Computed values

* AlB₂N₃ (space group Imm2, no. 44), under 5 GPa pressure: PBEsol on HSE06 bands with spin–orbit coupling electron mobility at 300 K (mean over directions) 715.5 cm²/(V s), hole mobility at 300 K (mean over directions) 162.5 cm²/(V s)
* YSc₂Al₃N₆ (space group P-3m1, no. 164): PET-OMat-S (machine-learned potential) shear modulus (Hill average) 134.3 GPa, Young's modulus (Hill average) 330.4 GPa, elastic constant C11 390.8 GPa, elastic constant C12 127.2 GPa, elastic constant C13 79.18 GPa, elastic constant C33 482.8 GPa
* Pt3IrSi2 (space group Cm): r2SCAN formation energy -0.78 eV per atom
* bct silicon (space group I4/mmm, no. 139), under 6 GPa pressure: r2SCAN lowest optical phonon at the zone centre (negative if imaginary) 139.5 cm⁻¹
* ScGa₂AlN₄ (space group I-4, no. 82): MACE-MPA-0 (machine-learned potential) volume 12.0 Å³ per atom
* Ba10CaLa (space group I4/mmm): AM05 volume 51.8 Å³ per atom
* PbGaAlSe4 (space group P4/nbm): HSE06 theoretical band gap 1.83 eV
* MoCu3 (space group Pmmn): PBEsol formation energy 0.33 eV per atom
* Ga2SSe2 (space group Imm2): r2SCAN (remark: doubtful: two programs disagree under PBEsol) mean distance to the nearest neighbour 2.304 Å
* YMgPd₆ (space group P4/mmm, no. 123): PBEsol formation energy -0.65 eV per atom
* Mg₂NiGa₃ (space group Pmm2, no. 25): PET-OMat-S (machine-learned potential) shear modulus (Hill average) 16.38 GPa, Young's modulus (Hill average) 45.19 GPa, Poisson's ratio (Hill average) 0.380, longitudinal speed of sound in a polycrystal 4.058 km/s, transverse speed of sound in a polycrystal 1.788 km/s, elastic Debye temperature 233.3 K
* Ga₄SiO₄ (space group I-4, no. 82): PBEsol volume 15.6 Å³ per atom
* CsY₂TlTe₄ (space group P-6m2, no. 187): rVV10+SOC shear modulus (Hill average) 17.16 GPa, Young's modulus (Hill average) 43.64 GPa, elastic constant C11 50.41 GPa, elastic constant C12 20.38 GPa, elastic constant C13 22.13 GPa
* Ca3PbTe2Br4 (space group Pm): LDA (remark: doubtful: it includes the strain energy of another functional's geometry) formation energy -1.76 eV per atom
* CaPdCuP2 (space group I-4m2): PET-OMat-S (machine-learned potential) volume 16.4 Å³ per atom
* CaIrAl4Si2 (space group P4/mmm): PET-OMAD-S (machine-learned potential) elastic constant C44 54.81 GPa, Poisson's ratio (Hill average) 0.268, longitudinal speed of sound in a polycrystal 5.799 km/s, transverse speed of sound in a polycrystal 3.265 km/s, elastic Debye temperature 414.0 K